Compound, Symmetry, Functional, Result
SrCaV2O6, Pmc21, r²SCAN+U, maximum spin moment within an atomic sphere 0.75 μ_B; average spin splitting in the highest 1 eV of occupied states 0.005 eV; mean spin splitting ⟨ΔEs⟩ of the empty bands (lowest 1 eV) 0.006 eV; energy of the lowest competing magnetic order relative to the lowest altermagnetic order 8.8 meV per magnetic atom
TaCr2Pt8, Immm, r²SCAN, maximum spin moment within an atomic sphere 2.99 μ_B